| Crystal | Symmetry | Case | Theory | Remark | Result | lab value |
|---|---|---|---|---|---|---|
| tetragonal NbWCr2N2 | P4/nmm | +1.5% (100) biaxial strain | DFT (PBE) | - | DOS near E$_F$ (about ±0.4 eV) 0.463 states/eV per atom; elastic strain energy 7.550 meV/atom; avg. in-plane stress (+ = tension) 7.247 GPa | - |
| AlCuAsCl | R3m | ε$_{biax}$ = +2.4% in the (0001) plane | vdW-DF-cx | doubtful | reciprocal of the direction-averaged inverse hole effective mass 0.409 m_0 | - |
| S | P3121 | - | DFT (PBEsol) | - | mass density 2.136 g/cm³; average nearest-neighbor distance 2.069 angstrom; lattice constant a 4.436 angstrom; unit cell dimension c 4.387 angstrom; average S-site bond length (2 nearest neighbors) 2.069 angstrom | S (S8 molecular solid, Fddd): density 2.07 g/cm³ (298 K) |
| Mg$_2$Ca$_2$OF$_6$ | Pmmn | - | DFT (LDA) | - | calculated band gap 4.48 eV | - |
| HfTiO4 | P-4m2 | - | GW (G0W0 from PBE) | - | calculated band gap 3.90 eV | HfTiO4 (orthorhombic, Pbcn): optical gap 3.42 eV (film, annealed, indirect allowed transition, XPS Hf:Ti 0.38:0.62, optical absorption) |
| Pb$_3$Se$_2$Te | P$\bar{3}$m1 | ε$_{biax}$ = -0.75% in the (0001) plane | DFT (r2SCAN) | - | mean atomic volume 30.8 Å^3/atom | - |
| HfTiPb$_2$O$_6$ | P4/mmm | pressure: 8 GPa | PET-MAD-S 1.6 (machine-learned potential) | - | mean atomic volume 12.6 Å^3/atom | - |
| PtSeS | P3m1 | +3% biaxial strain in the (0001) plane | r²SCAN+D3(BJ) | - | perpendicular strain ε$_⊥$ along the (0001) normal -6.118 % | - |
| WSi$_2$ | P4/mmm | - | DFT (PBE) | - | DOS near E$_F$ (about ±0.2 eV) 0.548 states/eV per atom | - |
| Ru$_3$PbO$_8$ | C2/m | - | DFT (PBEsol) | - | minimum first-shell coordination distance d$_{min}$ of O 1.907 angstrom; distance from oxygen to the furthest atom in its first coordination sphere 2.361 angstrom | - |
| InSbSTe$_2$ | R3m | - | DFT (LDA) | without LO-TO splitting | highest phonon wavenumber at q = 0 (without LO–TO splitting) 213 cm-1 | - |
| L12 Ni$_3$Pt | - | pressure: 6 GPa | DFT (PBE) | - | calculated band gap 0.00 eV | - |
| SnGe$_3$SSe$_3$ | Pm | - | DFT (LDA) | without LO-TO splitting | highest phonon wavenumber at q = 0 (without LO–TO splitting) 293 cm-1 | - |
| W3MoS8 | Pmm2 | - | GFN1-xTB (tight binding) | - | mean atomic volume 17.2 Å^3/atom | - |
| In2GaAs3 | I-4m2 | -3% biaxial strain in the (001) plane | PET-OMAD-S (machine-learned potential) | - | elastic strain energy 12.14 meV/atom; avg. in-plane stress (+ = tension) -2.484 GPa | - |
| Al4PSb2As | Pmm2 | - | DFT (PBEsol) | - | lowest optical phonon frequency at Γ (imaginary shown as negative) 60.00 cm-1 | - |
| NbTaLi$_2$O$_6$ | R3 | +4.5% strain applied along the [1$\bar{1}$00] axis | PET-OMAD-S+D3(BJ) (machine-learned potential) | - | mean atomic volume 10.5 Å^3/atom | - |
| Co$_2$Na$_2$K$_4$O$_5$ | P4$_2$/mnm | - | PBE+U | - | mean atomic volume 19.3 Å^3/atom | - |
| Al$_3$P$_2$As | Pmm2 | shear strain of +3.6% between the [001] and [100] directions | PET-MAD-S 1.6 (machine-learned potential) | without LO-TO splitting | highest phonon wavenumber at q = 0 (without LO–TO splitting) 461 cm-1 | - |
| KSbO$_2$S | P4mm | - | LAK | doubtful: it includes the strain energy of another functional's geometry | formation energy -1.35 eV atom⁻¹ | - |
| TaScSr$_2$O$_6$ | R$\bar{3}$ | - | SevenNet-l3i5 (machine-learned potential) | - | formation energy -3.21 eV atom⁻¹ | - |
| A15 GaMo$_3$ | Pm$\bar{3}$n | +0.75% strain applied along the [001] axis | DFT (r2SCAN) | - | mass density 9.797 g/cm³; average nearest-neighbor distance 2.544 angstrom; minimum first-shell coordination distance d$_{min}$ of Mo 2.465 angstrom; distance from molybdenum to the furthest atom in its first coordination sphere 3.041 angstrom; mean ε$_{trans}$ -0.175 % | - |
| Al$_3$In$_3$N$_2$Sb$_4$ | P3m1 | - | DFT (r2SCAN) | - | mean atomic volume 25.2 Å^3/atom | - |
| Sb$_2$SSeI$_2$ | Pmn2$_1$ | - | PET-MAD-S 1.6+D3(BJ) (machine-learned potential) | - | mean atomic volume 31.0 Å^3/atom | - |
| GaScSi$_2$O$_7$ | C2 | - | B3LYP | - | calculated band gap 6.37 eV | - |
| Pb$_4$As$_2$S$_5$Te$_2$ | R$\bar{3}$m | - | r²SCAN+rVV10 | - | mass density 6.841 g/cm³; average nearest-neighbor distance 2.880 angstrom; lattice constant a 4.076 angstrom; unit cell dimension c 70.55 angstrom; average As-site bond length (6 nearest neighbors) 2.813 angstrom | - |
| Hf2TaSe6 | P-3m1 | +6.75% shear strain between [11-20] and [1-100] | rev-vdW-DF2 | - | DOS near E$_F$ (about ±0.2 eV) 0.301 states/eV per atom; elastic strain energy 16.05 meV/atom; shear component of the stress tensor 3.204 GPa | - |
| InS | - | 2D sheet | DFT (r2SCAN) | - | reciprocal of the direction-averaged inverse hole effective mass 0.542 m_0 | - |
| rutile TiO$_2$ | - | shear strain of +1.5% between the [100] and [001] directions | DFT (PBEsol) | - | average nearest-neighbor distance 1.939 angstrom; minimum first-shell coordination distance d$_{min}$ of Ti 1.939 angstrom; distance from titanium to the furthest atom in its first coordination sphere 1.978 angstrom | - |
| Ni$_4$Co$_2$FeMn | Pmm2 | +1% strain applied along the [100] axis | DFT (r2SCAN) | - | net magnetic moment μ 1.62 μ_B/atom | - |
| Ba$_2$Na$_2$H$_3$F$_3$ | P$\bar{4}$m2 | pressure: 3 GPa | GW (G0W0 from PBE) | - | calculated band gap 5.74 eV | - |
| AlNi$_2$O$_4$ | I4$_1$/amd | - | HSEsol | not the ground state | net magnetic moment μ 0.00 μ_B/atom | - |